{"formula": "Sc3Se2O2", "sg": "C2/m", "xc": "SevenNet-l3i5 (machine-learned potential)", "volume [Å³ per atom]": 16.7}
{"formula": "Ta2PtAl3", "sg": "R-3m", "xc": "MACE-MPA-0 (machine-learned potential)", "shear modulus (Hill average) [GPa]": 100.1, "Young's modulus (Hill average) [GPa]": 259.0, "elastic constant C11 [GPa]": 344.1, "elastic constant C12 [GPa]": 152.2, "elastic constant C13 [GPa]": 130.5, "elastic constant C33 [GPa]": 365.9}
{"formula": "ordered Mg0.2Hg0.8S0.8Se0.2", "sg": "R3m", "case": "biaxially strained by -1.6% in the (0001) plane", "xc": "r²SCAN", "strain normal to the (0001) plane [%]": 1.533}
{"formula": "MgTiIrGa", "sg": "F-43m", "case": "uniaxial strain ε = +1% along [111]", "xc": "GGA-PBEsol", "energy relative to the unstrained cell [meV/atom]": 1.099, "uniaxial stress, positive in tension [GPa]": 2.644}
{"formula": "LuScTi4Co6", "sg": "I4/mmm", "case": "under 7.5 GPa", "xc": "r²SCAN", "density of states within about 0.4 eV of the Fermi level [states/eV per atom]": 0.445, "spin polarisation near the Fermi level [%]": 62.82, "largest spin moment on one atom [μB]": 1.236}
{"formula": "Ag2B", "sg": "Immm", "xc": "r²SCAN", "density [g/cm³]": 8.580, "mean distance to the nearest neighbour [Å]": 2.421, "lattice constant a [Å]": 3.956, "lattice constant b [Å]": 3.962, "lattice constant c [Å]": 5.595, "mean distance from the Ag site to its 3 nearest neighbours [Å]": 2.423}
{"formula": "Mg2PbSiBi4", "sg": "I-4", "xc": "GGA-PBEsol", "energy of formation [eV per atom]": 0.14}
{"formula": "NaAgLiSb", "sg": "P63mc", "xc": "GGA-PBEsol", "volume [Å³ per atom]": 21.3}
{"formula": "zinc selenate (ZnSeO4)", "sg": "I41/a", "case": "with the lattice vectors of ZnMoO4", "xc": "DD-RSH-CAM", "calculated band gap [eV]": 5.36}
{"formula": "RbY2TlSe4", "sg": "P-6m2", "xc": "r²SCAN", "hole mass (harmonic mean over directions) [m_e]": 0.750}
{"formula": "Cd2SnSiSb4", "sg": "I-42m", "xc": "r2SCAN+SOC", "volume [Å³ per atom]": 32.6}
{"formula": "TaIr2Cu", "sg": "I4/mmm", "xc": "HSE", "density of states within about 0.2 eV of the Fermi level [states/eV per atom]": 0.328, "mean Fermi velocity [10⁵ m/s]": 7.769}
{"formula": "Sc2Y", "sg": "P6/mmm", "xc": "HSE", "density of states within about 0.2 eV of the Fermi level [states/eV per atom]": 1.437, "mean Fermi velocity [10⁵ m/s]": 2.379}
{"formula": "Pb3CdSe4", "sg": "C2/m", "case": "biaxially strained by -1.5% in the (010) plane", "xc": "r²SCAN", "lowest optical phonon at the zone centre (negative if imaginary) [cm⁻¹]": 45.23}
{"formula": "BaSrCd2F8", "sg": "Cm", "xc": "SevenNet-l3i5 (machine-learned potential)", "highest zone-centre vibration of the computed cell [cm⁻¹]": 426.8}
{"formula": "Ti2ZrVGe2", "sg": "P-4m2", "xc": "DFT-LDA", "density of states within about 0.2 eV of the Fermi level [states/eV per atom]": 0.860}
{"formula": "CaSnS2", "sg": "P4/mmm", "xc": "r²SCAN", "lowest optical phonon at the zone centre (negative if imaginary) [cm⁻¹]": -73.10}
{"formula": "SrCuSi", "sg": "P-6m2", "xc": "r²SCAN", "resistivity from phonons at 300 K (in the basal plane) [μΩ cm]": 12.56, "resistivity from phonons at 300 K (along c) [μΩ cm]": 141.3, "electron-phonon coupling constant λ": 0.369, "electrons' mean free path at 300 K [nm]": 8.230}
{"formula": "C38-type manganese aluminum germanide", "case": "under uniaxial strain of +2% in the [001] direction, other dimensions fixed", "xc": "r²SCAN", "remark": "doubtful: two programs disagree under PBEsol", "spin polarisation near the Fermi level [%]": 47.73, "uniaxial stress, positive in tension [GPa]": 4.728}
{"formula": "Rb2OsO2F4", "sg": "C2/m", "case": "+0.75% shear strain between [010] and [100]", "xc": "r2SCAN+D3(BJ)-ATM", "lowest optical phonon at the zone centre (negative if imaginary) [cm⁻¹]": 72.00, "mean electronic relative permittivity": 2.573, "long-wavelength refractive index (mean over directions)": 1.604}
{"formula": "Ba3Lu2O7", "sg": "I4/mmm", "case": "under 6 GPa", "xc": "r²SCAN", "lowest optical phonon at the zone centre (negative if imaginary) [cm⁻¹]": 61.68}
{"formula": "InGa7Se6S2", "sg": "P3m1", "case": "at 2 GPa", "xc": "rVV10", "volume [Å³ per atom]": 24.0}
{"formula": "Sr2ScSbO6", "sg": "I4/m", "xc": "DFT-LDA", "remark": "doubtful", "hole mass (harmonic mean over directions) [m_e]": 1.799}
{"formula": "Rb2KInIBr3", "sg": "Pm", "xc": "PET-OMat-S (machine-learned potential)", "highest zone-centre vibration of the computed cell [cm⁻¹]": 114.2, "energy of mixing from Rb2KInBr4 and Rb2KInI4 in the P2/m structure [meV/atom]": 7.173}